## Ga3NP2 (Imm2), (010) facet, 16.4 Å film
r2SCAN+rVV10 results
ionisation energy: 5.49 eV

## CuScSe2, (110) surface slab, about 11 Å thick (on the ordered crystal's own axes), with Te for the outermost Se
DFT (r2SCAN) results
ionisation energy: 5.25 eV

## AlGaNAs (Pmn21), (100) facet, 13.9 Å film
hybrid DFT (HSE06) results
ionisation energy: 5.18 eV

## Cs2GeCl5Br (I4mm), (100) facet, 3.7 Å film
DFT (r2SCAN) results
ionisation energy: 6.80 eV

## Cd3SSe2 (Cc), (010) surface, 12.7 Å film
HISS results
ionisation energy: 6.62 eV

## PbSe (P63/mmc), (10-10) facet, 10.9 Å film
DFT (r2SCAN) results
ionisation energy: 4.73 eV

## KTe (P63/mmc), (11-20) surface, 13.9 Å film
DFT (LDA) results
ionisation energy: 3.91 eV

## SbBO3, Zn substituting for Sb in a sheet, 1 in 6
r2SCAN+D3(BJ) results
remark: doubtful
ionisation energy: 6.04 eV

## Sr2HgAsSb (Cmc21), (100) surface, 6.9 Å film
DFT (r2SCAN) results
ionisation energy: 4.06 eV

## TeSe2 (R-3m), 2D form, 2 layers
DFT (LDA) results
ionisation energy: 5.59 eV

## GdSr2O4 (Pbam), (100) facet, 9.2 Å film
hybrid DFT (HSE06) results
remark: doubtful: the cells may be in different spin or electronic states, so their differences needn't come from the stated change
ionisation energy: 5.34 eV

## gamma′-GaSe, 2D form, 3 layers
PBEsol+D3 results
ionisation energy: 5.23 eV
experiment: GaSe (phase not stated): ionisation energy 5.4 eV

## AlInSe3, neutral vacant Se site (Va_{Se}) (next to 3 Al) in a sheet, 45-atom cell
DFT (LDA) results
remark: doubtful
ionisation energy: 6.38 eV

## PbCsAs (R3m), (010) facet, 15.3 Å film
hybrid DFT (HSE06) results
ionisation energy: 3.02 eV

## Ag2RaSiSe4 (I222), (001) facet, 12.5 Å film
DFT-PBEsol results
ionisation energy: 4.69 eV

## GaAl2Te3 (C2/m), sheet, 1 layer
DFT (LDA) results
ionisation energy: 4.97 eV